Computed values

LDA gives W3Ag (Fm-3m, No. 225) a near-Fermi-level density of states (DOS, window half-width ≈ 0.2 eV) of 1.159 states/eV per atom.
HLE17 predicts that Cu3Ti2 (P4/nmm, No. 129) (+1.2% biaxial strain in the (001) plane) has a near-Fermi-level density of states (DOS, window half-width ≈ 0.2 eV) of 0.554 states/eV per atom, a spin polarisation in the vicinity of the Fermi level of 4.18 % and a highest spin moment of any atom of 0.826 Bohr magnetons.
PBEsol+D3(BJ) predicts that AlCdCu4 (C2/m, No. 12) has a near-Fermi-level density of states (DOS, window half-width ≈ 0.2 eV) of 0.262 states/eV per atom.
r2SCAN gives Au6TaMg (P4/mmm, No. 123) (+1.2% biaxial strain in the (100) plane) a near-Fermi-level density of states (DOS, window half-width ≈ 0.2 eV) of 0.525 states/eV per atom, an E(ε) − E(0) of 0.386 meV/atom and an average in-plane stress (tensile positive) of 0.596 GPa.
LDA gives NiPtCoSi3 (Pmm2, No. 25) (+1% biaxial strain in the (100) plane) a near-Fermi-level density of states (DOS, window half-width ≈ 0.2 eV) of 0.552 states/eV per atom.
r2SCAN gives SnAgY (P6_3mc, No. 186) a near-Fermi-level density of states (DOS, window half-width ≈ 0.2 eV) of 0.141 states/eV per atom.
LDA (VWN) predicts that W5Ta4Cu (P4/mmm, No. 123) has a near-Fermi-level density of states (DOS, window half-width ≈ 0.2 eV) of 0.572 states/eV per atom.
HSE06 predicts that β-GaCo (-1.5% biaxial strain in the (111) plane) has a near-Fermi-level density of states (DOS, window half-width ≈ 0.2 eV) of 0.263 states/eV per atom, an average electron speed at the Fermi level of 3.855 10⁵ m/s, an E(ε) − E(0) of 6.131 meV/atom and an average in-plane stress (tensile positive) of -6.002 GPa.
r2SCAN gives Mn2Fe3Pt2Ni (Pmm2) (remark: not the ground state) a near-Fermi-level density of states (DOS, window half-width ≈ 0.2 eV) of 0.570 states/eV per atom, a spin polarisation in the vicinity of the Fermi level of -47.84 % and a highest spin moment of any atom of 3.927 Bohr magnetons.
r²SCAN+D3(BJ) predicts that TiZrTe4 (P2/m, No. 10) (+1.2% biaxial strain in the (100) plane) (remark: doubtful: the average over energy may be far from the value at the Fermi level itself, and can even change the other way) has a near-Fermi-level density of states (DOS, window half-width ≈ 0.2 eV) of 0.309 states/eV per atom.
LDA predicts that XeF2 (Fm-3m, No. 225) (remark: doubtful: a missing or small moment may come from starting with too little spin, or none) has a near-Fermi-level density of states (DOS, window half-width ≈ 0.2 eV) of 2.160 states/eV per atom and an average electron speed at the Fermi level of 1.615 10⁵ m/s.
LDA predicts that FePd5 (Cmmm) has a near-Fermi-level density of states (DOS, window half-width ≈ 0.2 eV) of 0.997 states/eV per atom, a spin polarisation in the vicinity of the Fermi level of -32.11 %, a highest spin moment of any atom of 3.146 Bohr magnetons, a magneto-crystalline anisotropy energy per atom (positive values indicate an easy axis) of -0.076 meV/atom, a magnetocrystalline anisotropy energy density (positive for an easy axis) of -0.865 MJ/m³ and an orbital part of the moment on the most strongly magnetic element of 0.092 Bohr magnetons.
M11-L predicts that Li2Pd3Sr (P6/mmm, No. 191) has a near-Fermi-level density of states (DOS, window half-width ≈ 0.2 eV) of 0.225 states/eV per atom.
PBEsol predicts that RuGe2 (P4/mmm, No. 123) has a near-Fermi-level density of states (DOS, window half-width ≈ 0.2 eV) of 0.249 states/eV per atom, an average electron speed at the Fermi level of 3.283 10⁵ m/s, a G_VRH of 72.28 GPa, a modulus of elasticity (Hill average) of 186.4 GPa, an elastic stiffness c11 of 277.9 GPa and an elastic stiffness c12 of 71.30 GPa.
SOGGA predicts that Ca2Ni3CuSnSi (P3m1) (on the lattice of Ca2Ni3CuSiGe) has a near-Fermi-level density of states (DOS, window half-width ≈ 0.2 eV) of 0.534 states/eV per atom.
PBEsol+SOC predicts that Y2Zn2Cu (C2/m) (on the lattice of La2Zn2Cu) has a near-Fermi-level density of states (DOS, window half-width ≈ 0.2 eV) of 0.823 states/eV per atom.
optB88-vdW gives MoTa3C4 (Pm-3m, No. 221) a near-Fermi-level density of states (DOS, window half-width ≈ 0.2 eV) of 0.421 states/eV per atom.
HSE06 gives Ga3Co2Mn (P4/mmm, No. 123) a near-Fermi-level density of states (DOS, window half-width ≈ 0.2 eV) of 0.242 states/eV per atom, a spin polarisation in the vicinity of the Fermi level of -15.87 % and a highest spin moment of any atom of 4.244 Bohr magnetons.
HSE06 gives Rh3Sn4 (R-3m) a near-Fermi-level density of states (DOS, window half-width ≈ 0.2 eV) of 0.571 states/eV per atom.
r2SCAN predicts that InZn4Cu5 (P4/mmm, No. 123) (-0.8% uniaxial strain along [110]) has a near-Fermi-level density of states (DOS, window half-width ≈ 0.2 eV) of 0.218 states/eV per atom, an E(ε) − E(0) of 0.307 meV/atom and a uniaxial stress σ (positive in tension) of -1.222 GPa.
SCAN gives CuBa2O3 (Immm, No. 71) (+1.2% biaxial strain in the (001) plane) a near-Fermi-level density of states (DOS, window half-width ≈ 0.2 eV) of 0.114 states/eV per atom, an E(ε) − E(0) of 1.806 meV/atom and an average in-plane stress (tensile positive) of 1.812 GPa.
GAM gives In2NiZr6 (P-62m, No. 189) a near-Fermi-level density of states (DOS, window half-width ≈ 0.2 eV) of 1.240 states/eV per atom.
HSE06 predicts that AgCs2GeBr5Cl (I4mm, No. 107) has a near-Fermi-level density of states (DOS, window half-width ≈ 0.2 eV) of 0.133 states/eV per atom, a G_VRH of 10.77 GPa, a modulus of elasticity (Hill average) of 28.13 GPa, an elastic stiffness c11 of 39.23 GPa, an elastic stiffness c12 of 18.93 GPa and an elastic stiffness c13 of 17.20 GPa.
r2SCAN gives In2O2Te (I4/mmm, No. 139) (on the lattice of Bi2O2Te) a near-Fermi-level density of states (DOS, window half-width ≈ 0.2 eV) of 0.392 states/eV per atom, an elastic stiffness c11 of 84.34 GPa, an elastic stiffness c12 of 63.36 GPa, an elastic stiffness c13 of 4.47 GPa, an elastic stiffness c33 of 35.26 GPa and an elastic stiffness c44 of -53.59 GPa.
LDA gives Al2In3P5 (C2/m, No. 12) (-1.2% biaxial strain in the (001) plane) a near-Fermi-level density of states (DOS, window half-width ≈ 0.2 eV) of 0.440 states/eV per atom.
AM05 gives NiAs-type BeTe a near-Fermi-level density of states (DOS, window half-width ≈ 0.2 eV) of 0.163 states/eV per atom and an average electron speed at the Fermi level of 5.800 10⁵ m/s.
LDA+SOC gives IrBaO3 (P6_3/mmc, No. 194) a near-Fermi-level density of states (DOS, window half-width ≈ 0.2 eV) of 0.374 states/eV per atom.
r2SCAN gives PbMo3Nb3Ge (R3, No. 146) a near-Fermi-level density of states (DOS, window half-width ≈ 0.2 eV) of 0.423 states/eV per atom, a G_VRH of 97.61 GPa, a modulus of elasticity (Hill average) of 252.5 GPa, an elastic stiffness c11 of 330.0 GPa, an elastic stiffness c12 of 135.7 GPa and an elastic stiffness c13 of 147.4 GPa.
HSE06 gives Pd5NiGe4 (Pm) (+0.75% uniaxial strain along [100]) a near-Fermi-level density of states (DOS, window half-width ≈ 0.2 eV) of 0.149 states/eV per atom, an E(ε) − E(0) of 0.291 meV/atom and a uniaxial stress σ (positive in tension) of 0.823 GPa.
WC gives AgSbTe2 (Cmmm, No. 65) a near-Fermi-level density of states (DOS, window half-width ≈ 0.2 eV) of 0.406 states/eV per atom, an average electron speed at the Fermi level of 7.853 10⁵ m/s and a ΔE relative to Amm2 of 15.49 meV/atom.
LDA gives TiC (P-6m2, No. 187) a near-Fermi-level density of states (DOS, window half-width ≈ 0.2 eV) of 0.217 states/eV per atom and an average electron speed at the Fermi level of 2.352 10⁵ m/s.
r2SCAN predicts that Pb5CoGd (P4/mmm, No. 123) (-1% biaxial strain in the (001) plane) has a near-Fermi-level density of states (DOS, window half-width ≈ 0.2 eV) of 0.515 states/eV per atom, a spin polarisation in the vicinity of the Fermi level of -28.67 %, a highest spin moment of any atom of 7.141 Bohr magnetons, an E(ε) − E(0) of 1.111 meV/atom and an average in-plane stress (tensile positive) of -0.721 GPa.